{"formula": "H-terminated Ge(110) (one H per top Ge atom) with 6.6 H per nm² replaced by Cl", "case": "removal of one surface atom as GeCl(g), simulation cell with a 1.36 nm² cross-section parallel to the surface", "xc": "rev-vdW-DF2//r2SCAN+rVV10", "remark": "not checked against measurements; an upper bound", "removal energy at the easiest site found, with any ligands taken from the surface [eV]": 3.31}
{"formula": "hydroxylated α-Al2O3(1-102), with 4.1 terminal OH and 4.1 bridging OH per nm², after adsorbing 4.9 HCl per nm²", "case": "removal of one surface atom as AlCl3(g), simulation cell with a 1.22 nm² cross-section parallel to the surface", "xc": "rev-vdW-DF2//r2SCAN+rVV10", "remark": "not checked against measurements; an upper bound; the starting surface has a lower form", "removal energy at the easiest site found, with any ligands taken from the surface [eV]": 3.92}
{"formula": "initially bare Ta(110), after adsorbing 13.0 Cl per nm²", "case": "removal of one surface atom as Ta(g), 0.92 nm² cell", "xc": "RPBE//r2SCAN+rVV10", "remark": "not checked against measurements; an upper bound", "removal energy at the easiest site found, with any ligands taken from the surface [eV]": 8.98}
{"formula": "rearranged form of amorphous Si₃N₄ with F and NH, after replacing 1.7 N per nm² by 3 F each", "case": "removal of one surface atom as SiF4(g), simulation cell with a 1.16 nm² cross-section parallel to the surface", "xc": "rev-vdW-DF2//r2SCAN+rVV10", "remark": "not checked against measurements; a rebuilt layer, which a real surface needn't reach; an upper bound; one patch of a glass that a learned potential made", "removal energy at the easiest site found, with any ligands taken from the surface [eV]": 2.73}
{"formula": "fully hydrogen-covered diamond(111), a single H on each outermost C", "case": "removal of one surface atom as CH(g), simulation cell with a 0.88 nm² cross-section parallel to the surface", "xc": "RPBE//r2SCAN+rVV10", "remark": "not checked against measurements; an upper bound", "removal energy at the easiest site found, with any ligands taken from the surface [eV]": 10.68}
{"formula": "initially bare NbN (100) (7.7 nm⁻² N → O)", "case": "removal of one surface atom as Nb(g), simulation cell with a 0.78 nm² cross-section parallel to the surface", "xc": "r2SCAN+rVV10", "remark": "not checked against measurements; a rebuilt layer, which a real surface needn't reach; an upper bound", "removal energy at the easiest site found, with any ligands taken from the surface [eV]": 8.08}
{"formula": "Ag(111) slab, initially bare, with N surface coverage of 1.2 atoms per square nanometre", "case": "removal of one surface atom as Ag(g), simulation cell with a 0.86 nm² cross-section parallel to the surface", "xc": "r2SCAN+rVV10", "remark": "not checked against measurements; an upper bound", "removal energy at the easiest site found, with any ligands taken from the surface [eV]": 3.65}
{"formula": "dimerized Si₀.₅Ge₀.₅(100) (2×1) with one H at each end of every dimer, after O adsorption at an areal density of 13.1 atoms per nm²", "case": "removal of one surface atom as GeO(g), simulation cell with a 1.23 nm² cross-section parallel to the surface", "xc": "r2SCAN+rVV10", "remark": "not checked against measurements; a rebuilt layer, which a real surface needn't reach; an upper bound; one random arrangement of the alloy", "removal energy at the easiest site found, with any ligands taken from the surface [eV]": 3.79}
{"formula": "tetragonal SrTiO₃(001) with a TiO₂ top layer, originally bare, after O-to-F substitution of 2.5 O per nm² at 2 F per replaced O", "case": "removal of one surface atom as SrF2(g), simulation cell with a 1.21 nm² cross-section parallel to the surface", "xc": "r2SCAN+rVV10", "remark": "not checked against measurements; an upper bound", "removal energy at the easiest site found, with any ligands taken from the surface [eV]": 5.27}
{"formula": "Au(100) slab, initially bare, with Cl surface coverage of 5.9 atoms per square nanometre", "case": "removal of one surface atom as Au(g), simulation cell with a 1.34 nm² cross-section parallel to the surface", "xc": "r2SCAN+rVV10", "remark": "not checked against measurements; an upper bound", "removal energy at the easiest site found, with any ligands taken from the surface [eV]": 4.12}
{"formula": "InP(110) + 10.9 H/nm² (adsorbed on the bare surface)", "case": "removal of one surface atom as InH(g), simulation cell with a 1.47 nm² cross-section parallel to the surface", "xc": "RPBE//r2SCAN+rVV10", "remark": "not checked against measurements; a rebuilt layer, which a real surface needn't reach; an upper bound", "removal energy at the easiest site found, with any ligands taken from the surface [eV]": 2.08}
{"formula": "H/ZnO(10-10) (wurtzite, 6.0 H nm⁻² on the clean surface)", "case": "removal of one surface atom as H2O(g), simulation cell with a 1.34 nm² cross-section parallel to the surface", "xc": "HSE06//r2SCAN+rVV10", "remark": "not checked against measurements; an upper bound", "removal energy at the easiest site found, with any ligands taken from the surface [eV]": 1.46}
{"formula": "initially bare Ru(0001), after adsorbing 7.9 I per nm²", "case": "removal of one surface atom as RuI3(g), 0.76 nm² cell", "xc": "rev-vdW-DF2//r2SCAN+rVV10", "remark": "not checked against measurements; an upper bound", "removal energy at the easiest site found, with any ligands taken from the surface [eV]": 5.66}
{"formula": "H-passivated 4H-SiC(000-1), one H per surface C, after H→I exchange of 12.2 atoms per nm²", "case": "removal of one surface atom as SiI3(g), simulation cell with a 0.98 nm² cross-section parallel to the surface", "xc": "rev-vdW-DF2//r2SCAN+rVV10", "remark": "not checked against measurements; a rebuilt layer, which a real surface needn't reach; an upper bound; on the hexagonally stacked one of this polytype's two terraces", "removal energy at the easiest site found, with any ligands taken from the surface [eV]": 4.02}
{"formula": "W(100) slab, initially bare, with F surface coverage of 7.5 atoms per square nanometre", "case": "removal of one surface atom as WF(g), simulation cell with a 0.80 nm² cross-section parallel to the surface", "xc": "RPBE//r2SCAN+rVV10", "remark": "not checked against measurements; an upper bound; r2SCAN+rVV10's magnetism here may be an artefact", "removal energy at the easiest site found, with any ligands taken from the surface [eV]": 7.37}
{"formula": "reconstructed fluorinated beta-Ga₂O₃(010) bearing terminal and bridging F, with 2.2 O/nm² each substituted by 2 F", "case": "removal of one surface atom as GaF3(g), simulation cell with a 1.37 nm² cross-section parallel to the surface", "xc": "r2SCAN+rVV10", "remark": "not checked against measurements; a rebuilt layer, which a real surface needn't reach; an upper bound", "removal energy at the easiest site found, with any ligands taken from the surface [eV]": 4.74}
{"formula": "initially clean bixbyite Y₂O₃(111) after adsorption of 9.3 HCl/nm²", "case": "removal of one surface atom as H2O(g), simulation cell with a 1.94 nm² cross-section parallel to the surface", "xc": "HSE06//r2SCAN+rVV10", "remark": "not checked against measurements; a rebuilt layer, which a real surface needn't reach; an upper bound", "removal energy at the easiest site found, with any ligands taken from the surface [eV]": 0.70}
{"formula": "HCl/anatase-TiO₂(001) (coverage 1.6 nm⁻², clean starting surface)", "case": "removal of one surface atom as H2O(g), simulation cell with a 1.28 nm² cross-section parallel to the surface", "xc": "RPBE//r2SCAN+rVV10", "remark": "not checked against measurements; a rebuilt layer, which a real surface needn't reach; an upper bound; the starting surface has a lower form", "removal energy at the easiest site found, with any ligands taken from the surface [eV]": 1.58}
{"formula": "clean (2×2) adatom-reconstructed Si(111) surface, with rest atoms, after uptake of 15.6 Br atoms/nm²", "case": "removal of one surface atom as SiBr4(g), simulation cell with a 1.53 nm² cross-section parallel to the surface", "xc": "r2SCAN+rVV10", "remark": "not checked against measurements; a rebuilt layer, which a real surface needn't reach; an upper bound", "removal energy at the easiest site found, with any ligands taken from the surface [eV]": 0.82}
{"formula": "ZrN(100) + 14.3 Cl/nm² (adsorbed on the bare surface)", "case": "removal of one surface atom as ZrCl3(g), simulation cell with a 0.84 nm² cross-section parallel to the surface", "xc": "RPBE//r2SCAN+rVV10", "remark": "not checked against measurements; a rebuilt layer, which a real surface needn't reach; an upper bound; its electronic state is in doubt; the slab may be too thin; this coverage is unstable against its neighbours, or a lower structure was missed", "removal energy at the easiest site found, with any ligands taken from the surface [eV]": 0.99}
{"formula": "amine-functionalized monoclinic HfO₂(001) with 3.8 NH₂/nm² and 3.8 OH/nm², both in bridging sites, after HF adsorption at 5.7 molecules/nm²", "case": "removal of one surface atom as HfF4(g), simulation cell with a 1.05 nm² cross-section parallel to the surface", "xc": "RPBE//r2SCAN+rVV10", "remark": "not checked against measurements; a rebuilt layer, which a real surface needn't reach; an upper bound; the starting surface has a lower form", "removal energy at the easiest site found, with any ligands taken from the surface [eV]": 3.11}
{"formula": "Cu(111) slab, initially bare, with Br surface coverage of 18.2 atoms per square nanometre", "case": "removal of one surface atom as CuBr2(g), simulation cell with a 0.66 nm² cross-section parallel to the surface", "xc": "RPBE//r2SCAN+rVV10", "remark": "not checked against measurements; a lower structure may exist; a rebuilt layer, which a real surface needn't reach; an upper bound", "removal energy at the easiest site found, with any ligands taken from the surface [eV]": -0.13}
{"formula": "Ir(100) slab, initially bare, with Br surface coverage of 6.8 atoms per square nanometre", "case": "removal of one surface atom as IrBr3(g), simulation cell with a 1.18 nm² cross-section parallel to the surface", "xc": "r2SCAN+rVV10", "remark": "not checked against measurements; an upper bound", "removal energy at the easiest site found, with any ligands taken from the surface [eV]": 8.43}
{"formula": "clean (110) surface of GaAs following HCl adsorption to a coverage of 2.2 molecules/nm²", "case": "removal of one surface atom as GaCl(g), simulation cell with a 1.35 nm² cross-section parallel to the surface", "xc": "RPBE//r2SCAN+rVV10", "remark": "not checked against measurements; an upper bound", "removal energy at the easiest site found, with any ligands taken from the surface [eV]": 1.52}
{"formula": "Nb(110) slab, initially bare, with I surface coverage of 1.1 atoms per square nanometre", "case": "removal of one surface atom as Nb(g), simulation cell with a 0.92 nm² cross-section parallel to the surface", "xc": "r2SCAN+rVV10", "remark": "not checked against measurements; an upper bound", "removal energy at the easiest site found, with any ligands taken from the surface [eV]": 8.09}
{"formula": "hydroxylated monoclinic ZrO2(-111), with 4.5 bridging OH per nm², after adsorbing 3.0 HCl per nm²", "case": "removal of one surface atom as H2O(g), 1.33 nm² cell", "xc": "r2SCAN+rVV10", "remark": "not checked against measurements; a rebuilt layer, which a real surface needn't reach; an upper bound", "removal energy at the easiest site found, with any ligands taken from the surface [eV]": 1.31}
{"formula": "clean (10-10) surface of GaN following HBr adsorption to a coverage of 9.1 molecules/nm²", "case": "removal of one surface atom as NH3(g), simulation cell with a 0.99 nm² cross-section parallel to the surface", "xc": "HSE06//r2SCAN+rVV10", "remark": "not checked against measurements; a rebuilt layer, which a real surface needn't reach; an upper bound", "removal energy at the easiest site found, with any ligands taken from the surface [eV]": 0.24}
{"formula": "amorphous SiO₂ with OH (rearranged, 1.4 HF adsorbed per nm²)", "case": "removal of one surface atom as H2O(g), simulation cell with a 1.45 nm² cross-section parallel to the surface", "xc": "HSE06//r2SCAN+rVV10", "remark": "not checked against measurements; a rebuilt layer, which a real surface needn't reach; an upper bound; one patch of a glass that a learned potential made", "removal energy at the easiest site found, with any ligands taken from the surface [eV]": 0.61}
{"formula": "AlN(0001), with NH2 on three in four of the top Al atoms and NH3 on the rest, after adsorbing 4.0 HCl per nm²", "case": "removal of one surface atom as AlCl3(g), 1.00 nm² cell", "xc": "HSE06//r2SCAN+rVV10", "remark": "not checked against measurements; an upper bound; the polar slab has an unscreened field", "removal energy at the easiest site found, with any ligands taken from the surface [eV]": 6.39}
{"formula": "O-substituted monolayer MoS₂ (2.9 S replaced per nm², 2 O per replaced S)", "case": "removal of one surface atom as SO2(g), simulation cell with a 1.40 nm² cross-section parallel to the surface", "xc": "r2SCAN+rVV10", "remark": "not checked against measurements; a rebuilt layer, which a real surface needn't reach; an upper bound; this coverage is unstable against its neighbours, or a lower structure was missed", "removal energy at the easiest site found, with any ligands taken from the surface [eV]": 0.17}
{"formula": "(010)-oriented α-MoO₃ with 7.0 HCl/nm² adsorbed on a previously adsorbate-free surface", "case": "removal of one surface atom as H2O(g), simulation cell with a 1.29 nm² cross-section parallel to the surface", "xc": "HSE06//r2SCAN+rVV10", "remark": "not checked against measurements; a rebuilt layer, which a real surface needn't reach; an upper bound; the slab may be too thin", "removal energy at the easiest site found, with any ligands taken from the surface [eV]": 0.72}
{"formula": "rearranged form of bare C54-TiSi2(001), after adsorbing 0.6 O per nm²", "case": "removal of one surface atom as SiO(g), 1.57 nm² cell", "xc": "rev-vdW-DF2//r2SCAN+rVV10", "remark": "not checked against measurements; a rebuilt layer, which a real surface needn't reach; an upper bound", "removal energy at the easiest site found, with any ligands taken from the surface [eV]": 3.85}